Computed values

| crystal | symmetry | method | result |
|---|---|---|---|
| Al2S3 | C2/m | r²SCAN with spin–orbit coupling | spin-orbit-induced spin splitting in the valence band 0.00 meV; spin-splitting parameter α of the valence band 0.00 eV Å; conduction-band spin splitting Δc 0.00 meV; conduction band spin splitting parameter αc 0.00 eV Å |
| tetragonal Pd2BaSb2 | I4/mmm, #139 | r²SCAN+rVV10 | average interband ε₂ between 800 and 2500 nm 17 |